Calculated properties

We ran PET-MAD-S 1.6 (machine-learned potential) on Pb$_{8}$Bi$_{4}$I$_{3}$Br in No. 166 and found that its heat of formation is -0.35 eV per atom.

When Ti$_{2}$RuNi$_{2}$Al$_{5}$ in No. 123 is calculated with SevenNet-0 (machine-learned potential), the heat of formation is -0.62 eV per atom.